We ran r²SCAN+rVV10 on a bilayer of SnSSe (Se-Sn-S from the bottom) on SnSSe (S-Sn-Se from the bottom) in AbC BcA stacking (stacking notation starts at the bottom, capitals mark anions) (remark: not checked against measurements) and found that its bilayer energy minus that of the AbC AbC stacking sequence is 11.16 meV per unit cell, its van der Waals gap (distance between facing atomic planes) is 3.259 Å, its in-plane rigid-layer mode frequency is 13.9 cm-1 and its rigid-layer breathing mode frequency is 27.8 cm-1.